DFT results

formula; symmetry; system; method; remark; result
Pd2In3; P-3m1; -; r2SCAN + SOC; not checked against measurements; "Fermi surface area summed over both spins 20.6 Å⁻²; mean Fermi velocity 10.1 ×10⁵ m/s; density of states at the Fermi level 0.268 states/(eV atom)"
third transition state in the aqueous cleavage of the Hf-O bond of Hf(OH)2F-OHf(OH)3 (a cluster model of HfO2) by H2O2 (keeping its O-O bond); -; "3 further explicit waters, etchant at 1 mol/L, a path on which the metal first binds the new group; at this point: 2 H transfers"; B3LYP-D4/C-PCM; -; "Hf-O distance (bond to the leaving group) 2.324 Å; magnitude of the imaginary frequency 767 cm-1"